Computed values

InGa4NAs4 [R3m], Al substituting for Ga (site 1 of 4), 1 in 16; r2SCAN; substitution energy -0.33 eV
CaRbH2F [P4/mmm], Sb_Ca center, sublattice concentration 1/6; MACE-MPA-0 (machine-learned potential); substitution energy 4.10 eV
beta-ZnCePO, N_O center, sublattice concentration 1/8; r2SCAN (remark: doubtful: it includes the strain energy of another functional's geometry); substitution energy 3.13 eV
ordered In0.6Ga0.4N [Cm], Si_N center (site 2 of 5), sublattice concentration 1/15; PBEsol; substitution energy 3.48 eV
Ti5HfN4O6 [Cm], Ge_Ti center (site 2 of 5), sublattice concentration 1/15; PBEsol; substitution energy 4.61 eV
Al2GaPSb2 [P1], Ge_Sb center (site 2 of 4), sublattice concentration 1/8; PBEsol+D3 (remark: doubtful: it includes the strain energy of another functional's geometry); substitution energy 0.55 eV
Fe4MnSc [F-43m], Ru_Fe center, sublattice concentration 1/16; PBEsol; substitution energy 0.15 eV
stannite Cu2HgSnSe4 [I-42m], Mn substituting for Cu, 1 in 8; HSE06 (remark: doubtful: it includes the strain energy of another functional's geometry); substitution energy -0.49 eV
Hf2Ge3SiN8 [Cm], In substituting for Ge (3-fold site), 1 in 6; BLYP (remark: doubtful: it includes the strain energy of another functional's geometry); substitution energy 1.09 eV
Ga2BaO4 [Cc], Al_Ga center (site 1 of 2), sublattice concentration 1/8; HSE06; substitution energy -2.83 eV
Au2Sb [P6_3/mmc], Sn_Sb center, sublattice concentration 1/8; r2SCAN+D3(BJ); substitution energy -0.33 eV
Al3IrTi2 [P6_3/mmc], Co_Ir center, sublattice concentration 1/6; PET-OMat-S (machine-learned potential); substitution energy 1.22 eV